Li2MgHfSe4 (space group P2/m, monoclinic) by HLE16 -> harmonic average of the effective mass of holes over crystal directions 0.573 m_0